Computed values

Q: What does hybrid DFT (HSE06) give for a Bi_Te center (site 2 of 3) in Mg4STe3 in P3m1 (sublattice concentration 1/12)?
A: The calculated gap between filled and empty levels is 0.000 eV.

Task: estimate the optB88-vdW result for a Va_Hf^0 center in HfSeTe in P3m1 (27-site supercell).
Answer: density of states within about 0.4 eV of the Fermi level 0.327 states/eV per atom

Task: estimate the RPBE result for a neutral Te-on-Bi antisite in a sheet of GeBi2Te4 (under +1% of biaxial strain in its plane, 28-atom cell, from the pure elements) (remark: doubtful: it includes the strain energy of another functional's geometry).
Answer: formation energy 1.44 eV

Task: estimate the DFT-PBEsol result for the (101) surface of BiSc2O4Br in P4/mmm (7.2 Å thin film).
Answer: ionization potential 5.46 eV

Q: What does rSCAN give for the (100) surface of AlIn2Sb3 in I-4m2 (4.5 Å thin film)?
A: The electron affinity is 3.80 eV.

Q: What does PET-OMat-S (machine-learned potential) give for the (0001) surface of trigonal Te in P3221 (15.9 Å thin film)?
A: The surface energy is 0.37 J/m2.

Task: estimate the hybrid DFT (HSE06) result for a Eu_K center in MgK2H4 in I4/mmm (doped at 1 in 18, biaxially strained by +3.6% in the (001) plane) (remark: doubtful).
Answer: calculated widest gap near the Fermi level 2.638 eV, net spin moment of the cell 7 μB and largest spin moment on one atom 6.737 μB

Task: estimate the DFT (r2SCAN) result for a H_i^0 center in Zr2Hf3Se10 in P-3m1 (45 atoms per supercell, pure elements as reference) (remark: doubtful: it includes the strain energy of another functional's geometry).
Answer: formation energy 1.31 eV

Q: What does DFT-PBEsol give for a Si_Pt^0 center in alpha-Pt2Si (silicon-rich, 24 atoms/cell)?
A: The formation energy is 1.05 eV.

Task: estimate the DFT (r2SCAN) result for a Va_Hf^0 center (site 1 of 2) in Zr2Hf3N5 in R-3m (40-site supercell).
Answer: mean outward shift of the defect site's first shell of neighbours 0.120 Å and largest shift of a host atom 0.121 Å

Task: estimate the HSE06@PBE result for a two-dimensional (2D) nanosheet of BiSbSeTe2 in C2/m (2 layers thick).
Answer: electron affinity 4.32 eV

Task: estimate the hybrid DFT (HSE06) result for a Va_Te^0 center (site 2 of 2) in Zn2SeTe in P3m1 (32-site supercell).
Answer: calculated widest gap near the Fermi level 1.646 eV and calculated gap between filled and empty levels 1.646 eV
Measurements on undoped ZnSe0.5Te0.5 (alloy, F-43m) find a band gap of 2.3 eV.

Q: What does MACE-MPA-0 (machine-learned potential) give for a neutral Pt vacancy in L11 PtCu in R-3m (32-atom cell, Pt-rich)?
A: The formation energy is 1.79 eV.

Q: What does DFT-PBE give for a (110) slab of Ca (thickness of about 14 Å, with substitution of the outermost Ca by Ba)?
A: The density of states within about 0.2 eV of the Fermi level is 1.530 states/eV per atom.

Task: estimate the DFT-PBE result for a neutral Sc vacancy (site 2 of 2) in Sc3Y2N5 in I4/mmm (50-atom cell).
Answer: net spin moment of the cell 0.915 μB and largest spin moment on one atom 0.139 μB

Task: estimate the DFT-PBEsol result for TaScC2 in R-3m.
Answer: lattice constant a 3.170 Å and lattice constant c 15.76 Å

Task: estimate the DFT (r2SCAN) result for a (001) slab of InTe (thickness of about 9 Å, with substitution of the outermost In by Ga).
Answer: density of states within about 0.2 eV of the Fermi level 0.432 states/eV per atom

Task: estimate the PET-OMat-S (machine-learned potential) result for Ga2Al2Eu in I4/mmm.
Answer: volume 20.4 Å³/atom

Task: estimate the PBE0@PBE result for the (001) surface of ZnMg2O3 in I4/mmm (19.0 Å thin film).
Answer: electron affinity 1.58 eV

Task: estimate the DFT (LDA) result for Ru2Ni in P-3m1.
Answer: density of states within about 0.4 eV of the Fermi level 1.287 states/eV per atom

Q: What does PBE+D3(BJ) give for a Sb_S center (next to 3 Re) in ReVS4 in P-6m2 (6.25% Sb doping)?
A: The density of states within about 0.4 eV of the Fermi level is 0.591 states/eV per atom.

Q: What does optB86b-vdW+U give for I substituting for Se (next to 3 Bi) in MnBi2Se2Te2 in P1 (1 in 8) (remark: doubtful)?
A: The net spin moment of the cell is 0.075 μB and the largest spin moment on one atom is 4.500 μB.

Task: estimate the PBEsol+D3 result for the (110) surface of zinc blende AlN (6.2 Å thin film).
Answer: electron affinity 3.33 eV
As measured, AlN (phase not stated) has an electron affinity of 1.9 eV (clean surface, approximate).

Task: estimate the DFT-PBE result for BiCuOTe in P4/nmm.
Answer: volume 20.0 Å³/atom

Task: estimate the DFT (r2SCAN) result for an As_Se center (site 1 of 2) in Ge2SSe3 in C2 (16.7% As doping).
Answer: net spin moment of the cell 1 μB and largest spin moment on one atom 0.336 μB

Task: estimate the PBE+D3 result for a Va_In^0 center in AlInO3 in R3m (35 atoms per supercell, pure elements as reference) (remark: doubtful: it includes the strain energy of another functional's geometry).
Answer: formation energy 7.71 eV

Q: What does DFT-PBEsol give for a Va_In^0 center in delafossite InCuO2 (28-site supercell)?
A: The mean outward shift of the defect site's first shell of neighbours is 0.252 Å and the largest shift of a host atom is 0.255 Å.

Task: estimate the PBE+D3(BJ) result for Zn3Hg3Se3Te2S in P31m.
Answer: shear modulus (Hill average) 16.13 GPa, Young's modulus (Hill average) 44.12 GPa, highest zone-centre vibration of the computed cell 295.9 cm⁻¹, Poisson's ratio (Hill average) 0.368, longitudinal speed of sound in a polycrystal 3.408 km/s and transverse speed of sound in a polycrystal 1.558 km/s

Q: What does DFT-PBE give for a Va_S^0 center (site 6 of 8) in MoW2SnS8 in P3m1 (36 atoms per supercell, pure elements as reference) (remark: doubtful: it includes the strain energy of another functional's geometry)?
A: The formation energy is 3.01 eV.

Task: estimate the vdW-DF-cx result for the (001) surface of Al4Ni3 in C2/m (9.0 Å thin film) (remark: doubtful: it includes the strain energy of another functional's geometry).
Answer: surface energy 1.85 J/m2

Q: What does DFT-PBE give for Y2O2Te in I4/mmm?
A: The calculated widest gap near the Fermi level is 1.054 eV and the calculated gap between filled and empty levels is 1.054 eV.

Task: estimate the DFT-PBEsol result for the (111) surface of Ni3Si in Pm-3m (4.0 Å thin film).
Answer: calculated band gap 0.00 eV
Experimentally, bulk Ni3Si (Pm-3m) has a band gap of 0 eV (metallic, no gap).